At the PBEsol+DMFT level, the neutral Ti vacancy (VTi) in Ti₂Te [I4/mmm] (cell size N_atoms = 27) shows a highest long-lived on-site d-electron moment in the paramagnetic (PM) phase of 0.275 Bohr magnetons and an instantaneous d-shell moment (maximum over sites) of 1.696 Bohr magnetons.
At the PBEsol+DMFT level, a Li substitutional on Mg (LiMg) (site 5 of 5) in CoMg₁₅ [P6̄m2] (1/45 substitution) shows a highest long-lived on-site d-electron moment in the paramagnetic (PM) phase of 0.681 Bohr magnetons and an instantaneous d-shell moment (maximum over sites) of 1.380 Bohr magnetons.
At the PBEsol+DMFT level, a (1 0 0)-oriented Ni₃Pt₄Fe₂ surface [C2/m] (d_slab = 7.8 Å) shows a highest long-lived on-site d-electron moment in the paramagnetic (PM) phase of 2.961 Bohr magnetons and an instantaneous d-shell moment (maximum over sites) of 3.080 Bohr magnetons.
At the PBEsol+DMFT level, Nb₄BaO₆ [P4/mmm] shows a highest long-lived on-site d-electron moment in the paramagnetic (PM) phase of 0.133 Bohr magnetons and an instantaneous d-shell moment (maximum over sites) of 1.545 Bohr magnetons.
At the PBEsol+DMFT level, a Cd substitutional on Cu (CdCu) in CuLaO₃ [R3̄c] (dopant: Cd, 12.5%) shows a highest long-lived on-site d-electron moment in the paramagnetic (PM) phase of 0.134 Bohr magnetons and an instantaneous d-shell moment (maximum over sites) of 0.942 Bohr magnetons.
At the PBEsol+DMFT level, a (0 1 0)-oriented Fe₉Ge surface [C2/m] (d_slab = 4.0 Å) shows a highest long-lived on-site d-electron moment in the paramagnetic (PM) phase of 2.563 Bohr magnetons and an instantaneous d-shell moment (maximum over sites) of 2.777 Bohr magnetons.
At the PBEsol+DMFT level, Mn₆CN₂ [P3̄1m] shows a highest long-lived on-site d-electron moment in the paramagnetic (PM) phase of 2.227 Bohr magnetons and an instantaneous d-shell moment (maximum over sites) of 2.838 Bohr magnetons.
According to PBEsol+DMFT, the (0001) surface of Ti2W3 [R-3m] (4.6 Å film) has a highest long-lived on-site d-electron moment in the paramagnetic (PM) phase of 0.143 Bohr magnetons and an instantaneous d-shell moment (maximum over sites) of 1.610 Bohr magnetons.